LAK on r2SCAN geometries gives GaSb (F-43m) at a substitutional Be doping level of 2.7×10²⁰ cm⁻³ (Ga-site dopant fraction x = 1.56%) (neutral dopants in a periodic supercell, lattice constants fixed at the undoped r2SCAN+rVV10 values, without SOC) (remark: not checked against measurements) a number of free holes per dopant of 1.
LAK on r2SCAN geometries predicts that crystalline Si3Ge (P-4m2) with 7.5×10²⁰ cm⁻³ of Tl impurities at 2.08% Si-site occupancy (long-range-ordered alloy, q = 0 dopant with periodic images, nearest neighbors 2 Si and 2 Ge, r2SCAN lattice of the undoped host, site point group mm2, no SOC) (remark: not checked against measurements; another form is close in energy, and other methods may prefer it) has a number of free holes per dopant of 1.
DFT-r2SCAN predicts that AlP (F-43m) at a substitutional Be doping level of 3.8×10²⁰ cm⁻³ (Al-site dopant fraction x = 1.56%) (periodically doped with neutral impurities, r2SCAN cell parameters from before doping, excluding SOC) (remark: not checked against measurements) has a number of free holes per dopant of 1.
HSE06 on r2SCAN geometries gives InSb (F-43m) at a substitutional Mg doping level of 4.5×10²⁰ cm⁻³ (In-site dopant fraction x = 3.12%) (neutral dopants in a periodic supercell, lattice constants fixed at the undoped r2SCAN+rVV10 values, without SOC) (remark: not checked against measurements) a number of free holes per dopant of 1 and a computed band gap of the undoped host of 0.317 eV.
TASK on r2SCAN geometries predicts that Cd-substituted BAs (F-43m, B-site dopant fraction 6.25%, dopant concentration 2.3×10²¹ cm⁻³) (periodically doped with neutral impurities, r2SCAN cell parameters from before doping, excluding SOC) (remark: not checked against measurements; one dopant per cell can't show mixed charge states) has a number of free holes per dopant of 1.
DFT-r2SCAN gives AlSb (F-43m) at a substitutional Ge doping level of 5.4×10²⁰ cm⁻³ (Sb-site dopant fraction x = 3.12%) (neutral dopants in a periodic supercell, lattice constants fixed at the undoped r2SCAN+rVV10 values, without SOC) (remark: not checked against measurements) a number of free holes per dopant of 1.
LAK on r2SCAN geometries gives InAlP2 (P-4m2) with Zn on 6.25% of the In sites (6.8×10²⁰ cm⁻³) (ordered alloy, periodic array of neutral dopants, at the undoped r2SCAN lattice, no spin-orbit coupling) (remark: not checked against measurements) a number of free holes per dopant of 1.
TASK on r2SCAN+rVV10 geometries gives WSe2 (2H polytype, P63/mmc) containing 6.7×10²⁰ Sb atoms per cm³ on 2.08% of its Se lattice sites (layered bulk, neutral dopants in a periodic supercell, undoped r2SCAN+rVV10 lattice parameters, without SOC) (remark: not checked against measurements) a number of free holes per dopant of 1.
DFT-r2SCAN gives silicon (space group Fd-3m) with a substitutional zinc concentration of 1.5×10²¹ atoms/cm³ (3.12 at.%) (periodically doped with neutral impurities, r2SCAN cell parameters from before doping, excluding SOC) (remark: not checked against measurements) a number of free holes per dopant of 2.
LAK on r2SCAN geometries predicts that crystalline InAlP2 (P-4m2) with 3.4×10²⁰ cm⁻³ of Zn impurities at 3.12% In-site occupancy (ordered alloy, periodic dopants in charge state q = 0, undoped lattice parameters from r2SCAN, w/o SOC) (remark: not checked against measurements) has a number of free holes per dopant of 1.
TASK on r2SCAN geometries gives Si-substituted GaP (F-43m, P-site dopant fraction 6.25%, dopant concentration 1.5×10²¹ cm⁻³) (periodically doped with neutral impurities, r2SCAN cell parameters from before doping, excluding SOC) (remark: not checked against measurements) a number of free holes per dopant of 1.
TASK on r2SCAN geometries predicts that Be-substituted SiGe (F-43m, Ge-site dopant fraction 6.25%, dopant concentration 1.5×10²¹ cm⁻³) (ordered alloy, periodic dopants in charge state q = 0, undoped lattice parameters from r2SCAN, w/o SOC) (remark: not checked against measurements) has a number of free holes per dopant of 2.